Computed values

Task: estimate the PBEsol result for a 5-atom Al cluster on bare RuO2(110) (lowest flat-lying form) (remark: the slab's magnetism may be an artefact; the flat form isn't level).
Answer: shortest intracluster Al–Al distance 2.62 angstrom, shortest interatomic distance to O in the surface 1.84 angstrom, total Bader charge of the cluster 6.89 e, Hirshfeld-partitioned net spin moment on the supported cluster 0.0 μB and cluster–support adhesion energy, E_adh (gas-phase cluster fixed in the adsorbed geometry as reference, positive for binding) 15.13 eV

Q: What does r²SCAN+rVV10 give for a 4-atom Al cluster on bare CoSi2(111), ending in a Si-Co-Si trilayer (lowest flat-lying form) (remark: the flat form isn't level)?
A: The shortest intracluster Al–Al distance is 2.57 angstrom, the shortest interatomic distance to Si in the surface is 2.45 angstrom, the total Bader charge of the cluster is 4.02 e, the Hirshfeld-partitioned net spin moment on the supported cluster is 0.0 μB and the cluster–support adhesion energy, E_adh (gas-phase cluster fixed in the adsorbed geometry as reference, positive for binding) is 11.80 eV.

Q: What does r²SCAN+rVV10 give for the clean TiC(100) surface with an adsorbed Al_5 cluster (lowest-energy 3D or upright configuration)?
A: The shortest intracluster Al–Al distance is 2.71 angstrom, the shortest interatomic distance to C in the surface is 1.97 angstrom, the total Bader charge of the cluster is 2.71 e, the Hirshfeld-partitioned net spin moment on the supported cluster is 0.0 μB and the cluster–support adhesion energy, E_adh (gas-phase cluster fixed in the adsorbed geometry as reference, positive for binding) is 8.77 eV.